Calculated properties

- HfO2:Y,F (P21/c monoclinic) with 12.5% cation-site Y and 6.25% anion-site F, fully relaxed, single Hf28Y4O60F4 SQS: r2SCAN+rVV10 (remark: not checked against measurements) BH 190 GPa, polycrystalline shear modulus in the Hill approximation 94 GPa
- SiI3N(CH3)2 on Si-terminated Mo3Si(110): r2SCAN+rVV10//rev-vdW-DF2 (remark: the same calculation in rev-vdW-DF2 missed its lab check; an adsorbate has partly split) chemisorption or physisorption energy (negative if bound) -1.40 eV, formation energy w.r.t. CH4(g), NH3(g), SiH4(g), HI(g) and H2(g) -1.93 eV